According to HSEsol, PtNiAl₂ (#8) has a calculated energy band gap of 0.00 eV.
At the HISS level, Ni2PdSe4 (Cmmm) shows a calculated energy band gap of 0.00 eV.
At the HSE06+D3(BJ) level, ZrSn2S3Se3 (P3m1) shows a calculated energy band gap of 1.24 eV.
At the r2SCAN0 level, Sc2In2Se5S (Cm) (on the lattice of Y2In2Se5S) shows a calculated energy band gap of 2.01 eV.
At the r2SCAN+SOC level, HfRu₂Ga (#71) shows a calculated energy band gap of 0.00 eV.
According to HSE06, FrLuTe₂ (#194) has a calculated energy band gap of 2.08 eV.
At the DD-RSH-CAM level, Sr2ZnO2Br2 (C2/m) shows a calculated energy band gap of 6.54 eV.
At the evGW0@r2SCAN level, Ba₃SSe₂ (#71) shows a calculated energy band gap of 3.41 eV.
According to r2SCAN+rVV10, gamma-germanium(II) telluride (#62) (remark: doubtful: a label or description may not fit the structure that was computed) has a calculated energy band gap of 0.38 eV. Experiment gives GeTe (R3m) an optical gap of 0.8 eV (crystalline, approximate absorption edge, probably Burstein-shifted above the true gap).
At the r²SCAN level, BaPdTe (#216) (using the CaPdTe cell parameters) shows a calculated energy band gap of 0.97 eV.
According to HSE06, Cs2LiYBr6 (Fm-3m) has a calculated energy band gap of 5.37 eV. Experimentally, it has a band gap of 5.7 eV.
According to HSE06, 4H-carborundum (#186) (under +1.5% shear between [0001] and [11̄00]) has a calculated energy band gap of 3.09 eV. Measurements on unstrained SiC (4H, P63mc) find a band gap of 3.2 eV (300 K).
According to evGW0@r2SCAN, Cu2CdSnTe4 (I-42m) has a calculated energy band gap of 0.30 eV.
At the QSGW level, CaBi₂HfO₆ (#146) ((0001) biaxial strain, ε = -3.6%) shows a calculated energy band gap of 5.10 eV.
According to HSE06, ordered RbGaSi₀.₅Ge₀.₅ (#38) has a calculated energy band gap of 0.52 eV.
According to HSE06, HfO₂ (hafnium(IV) oxide) (#12) has a calculated energy band gap of 6.14 eV. In experiments on HfO2 (phase not stated), the band gap is 5.8 eV (approximate).
At the PBEsol level, VCrC (#156) shows a calculated energy band gap of 0.00 eV.
According to r²SCAN, TiP₂O₆F₂ (#164) ((0001) biaxial strain, ε = +0.75%) has a calculated energy band gap of 2.80 eV.
According to HSE06, alpha-elemental tin (#227) (-3% axial strain along [110] at fixed cross-section) (remark: doubtful) has a calculated energy band gap of 0.33 eV. In experiments on unstrained Sn (α, Fd-3m), the band gap is 0.0 eV (0 K).
At the r²SCAN level, Zr₃C (#71) (using the Ti₃C cell parameters) shows a calculated energy band gap of 0.00 eV.
According to AM05, ordered Ba₀.₅Sr₀.₅NiSi (#74) has a calculated energy band gap of 0.00 eV.
At the LDA level, ordered Mg₀.₂₅Zn₀.₇₅Se (#156) (using the MgZn₃S₄ cell parameters) shows a calculated energy band gap of 1.97 eV.
According to HSE06, Zr₃Pd₂Zn (#99) has a calculated energy band gap of 0.00 eV.
According to sX-LDA, ordered Cs₀.₅Rb₀.₅Li₂Bi (#25) has a calculated energy band gap of 0.38 eV.
According to r²SCAN, PbSiO₄ (#17) has a calculated energy band gap of 1.86 eV.
According to HSE06, Zr3S2Se2Te2 (P3m1) has a calculated energy band gap of 0.00 eV.
According to rSCAN, ordered Hg₀.₂₅Zn₀.₇₅S₀.₅Se₀.₅ (#25) has a calculated energy band gap of 1.12 eV.
At the rVV10 level, Hf₂SnS₄Te₂ (#8) shows a calculated energy band gap of 0.00 eV.
At the HSE06 level, MgPbSeS (P1) shows a calculated energy band gap of 2.28 eV.
At the HSE06 level, Ge₂Sn (#119) shows a calculated energy band gap of 0.00 eV.
According to r²SCAN, LaCu₂SiAs (#107) has a calculated energy band gap of 0.00 eV.
According to HSEsol, PbCdSSe (#156) (using the PbHgSSe cell parameters) has a calculated energy band gap of 1.90 eV.